DFT results

Q: What does DD-r2SCANH give for Li2ZnSiSe2Te2 (space group C2)?
A: The theoretical band gap Eg is 2.57 eV.

Q: What does SOGGA11 give for AgRh4Sn3Sr2 (space group P-4m2)?
A: The density of electronic states g(E) within roughly 0.4 eV on either side of the Fermi level is 0.474 states/eV per atom.

Q: What does r2SCAN+SOC give for a neutral B interstitial in Ca6InO8 (space group Fm-3m) (30-atom cell, from the pure elements) (remark: doubtful: it includes the strain energy of another functional's geometry)?
A: The ΔEf is -5.12 eV.

Q: What does r2SCAN+rVV10 give for Al4Co2Ir (space group R-3m)?
A: The density of electronic states g(E) within roughly 0.2 eV on either side of the Fermi level is 0.578 states/eV per atom.

Task: estimate the hybrid DFT (HSE06) result for a sheet of CrSeI (space group P21/m) (1 layer).
Answer: total magnetic moment per atom 1.00 μ_B/atom

Task: estimate the SCAN+rVV10 result for the (11-20) CoSi4Ti surface (space group R-3m) (5.4 Å thick film) (remark: doubtful: it includes the strain energy of another functional's geometry).
Answer: surface energy 2.08 J/m^2

Q: What does PET-MAD-S 1.6 (machine-learned potential) give for the point defect P_In^{0} (site 1 of 3) in AlInP2 (space group Cm) (36 atoms per supercell, pure elements as reference)?
A: The ΔEf is 2.20 eV.

Task: estimate the DFT (r2SCAN) result for substitutional vanadium on the chromium site in Cr4HfZr (space group F-43m) (1/16 substitution).
Answer: unit-cell edge length a 7.097 Å, doped-site bond distance d_avg, averaged over the 6 nearest neighbours 2.534 Å and relative variation of the volume per atom 0.666 %

Experimentally, HfN (Fm-3m) has a work function of 3.7 eV.
Q: What does DFT (r2SCAN) give for the (11-20) HfN surface (space group P6_3/mmc) (4.7 Å thick film)?
A: The WF is 3.50 eV.

Task: estimate the DFT (r2SCAN) result for the (010) C5OZr6 surface (space group C2/m) (4.9 Å thick film).
Answer: density of electronic states g(E) within roughly 0.2 eV on either side of the Fermi level 0.494 states/eV per atom

Q: What does WC give for the (001) NiPd surface (space group C2/m) (8.6 Å thick film)?
A: The total magnetic moment per atom is 0.54 μ_B/atom.

Q: What does LAK give for Ag3Mg4 (space group R-3) (remark: doubtful)?
A: The density of electronic states g(E) within roughly 0.4 eV on either side of the Fermi level is 0.295 states/eV per atom.

Q: What does DFT (r2SCAN) give for a (100) film of BaAgSb (about 7 Å thick (on the ordered crystal's own axes), with Li for the outermost Ag)?
A: The density of electronic states g(E) within roughly 0.2 eV on either side of the Fermi level is 0.425 states/eV per atom.

Q: What does DFT-PBEsol give for the point defect C_O (site 4 of 5) in triclinic CaGe2O5 (5% C-doped)?
A: The theoretical widest DOS gap near the Fermi level EF is 1.503 eV and the theoretical HOMO-LUMO gap is 1.503 eV.

Task: estimate the DFT (r2SCAN) result for NbPt8 (space group I4/mmm).
Answer: density of electronic states g(E) within roughly 0.2 eV on either side of the Fermi level 0.840 states/eV per atom

Task: estimate the hybrid DFT (HSE06) result for AuBa2 (space group I4/mcm).
Answer: density of electronic states g(E) within roughly 0.4 eV on either side of the Fermi level 0.824 states/eV per atom

Task: estimate the HSE06+D3(BJ) result for a 2D form of Au2F8Sn (space group P-1) (2 monolayers).
Answer: electron affinity (EA) 6.94 eV

Q: What does hybrid DFT (HSE06) give for the (010) surface of Sr5N2S2 (space group C2/m) (7.3 Å film)?
A: The theoretical direct band gap is 1.361 eV.

Q: What does mBEEF give for the (101) surface of WSi (space group P4/nmm) (11.0 Å film) (remark: doubtful: it includes the strain energy of another functional's geometry)?
A: The surface energy is 2.73 J/m^2.

Q: What does BEEF-vdW give for the (010) Ag5Au7 surface (space group C2/m) (8.6 Å thick film)?
A: The WF is 4.94 eV.

In experiments on O2Zr (P42/nmc), the band gap is 5.8 eV (tetragonal).
Task: estimate the DFT (LDA) result for t-O2Zr.
Answer: theoretical widest DOS gap near the Fermi level EF 3.969 eV and theoretical HOMO-LUMO gap 3.969 eV

Task: estimate the DFT (LDA) result for the point defect V_Br^{0} (site 1 of 2) in Br3Cs4H (space group Cmmm) (supercell size: 32 atoms).
Answer: total spin moment per cell 1.001 μ_B and largest atomic spin magnetic moment 0.009 μ_B

Q: What does optB86b-vdW give for the (101) surface of CaZn4Al2 (space group I4/mmm) (12.3 Å film) (remark: doubtful)?
A: The density of electronic states g(E) within roughly 0.2 eV on either side of the Fermi level is 0.453 states/eV per atom.

Q: What does SCAN give for CoIrP2Sb2 (space group Pc) (remark: doubtful: it includes the strain energy of another functional's geometry)?
A: The formation energy from the elements is -0.48 eV atom⁻¹.

Q: What does hybrid DFT (HSE06) give for the (100) Cu3PtZn surface (space group C2/m) (8.2 Å thick film)?
A: The WF is 4.24 eV.

Q: What does hybrid DFT (HSE06) give for the point defect Ti_Ge in A15 GeNb3 (1/8 substitution) (remark: doubtful: it includes the strain energy of another functional's geometry)?
A: The substitution energy is 0.81 eV.

Q: What does DFT (r2SCAN) give for the point defect V_Ti^{0} in AuPdTi6 (space group Pm-3) (supercell size: 32 atoms)?
A: The avg. 1NN radial relaxation around the defect (+ outward, − inward) is -0.023 Å and the maximum atomic displacement in the host lattice is 0.351 Å.

Task: estimate the DFT-PBEsol result for Bi substituting for Te (site 2 of 4) in a sheet of TaMoTe4 (1 in 24).
Answer: substitution energy 1.08 eV

Experimentally, S3Sb2 (amorphous, orange) has a formation enthalpy of -36 kcal/mol (298 K).
Task: estimate the r2SCAN+D3(BJ) result for S3Sb2 (space group P2_1/m).
Answer: formation energy from the elements -0.33 eV atom⁻¹

Q: What does PET-OMat-S (machine-learned potential) give for CoSiTi (space group Pnma)?
A: The formation energy from the elements is -0.82 eV atom⁻¹.

Experiment gives AlN (F-43m) a band gap of 5.34 eV (zincblende).
Task: estimate the CAM-B3LYP result for AlN (space group F-43m).
Answer: theoretical widest DOS gap near the Fermi level EF 7.883 eV and theoretical HOMO-LUMO gap 7.883 eV

Q: What does DFT (r2SCAN) give for Ni substituting for Cu in TiCoCuAl (space group F-43m) (1 in 8)?
A: The density of electronic states g(E) within roughly 0.4 eV on either side of the Fermi level is 0.715 states/eV per atom.